crystal, case, method, Si–N(leaving group) distance [Å], magnitude of the imaginary frequency ν‡ [cm⁻¹], length of the forming Si–F bond [Å], attack angle relative to the bond to the leaving group [degrees]
first saddle point on the reaction path for Si–N bond rupture by HF in water-solvated Si(CH₃)₃-NHSiH₃ (cluster model for SiCN), "3 further explicit waters, etchant at 1 mol/L, associative path; at this point: Si-F forms", B3LYP-D4/C-PCM, 1.941, 75, 2.635, 178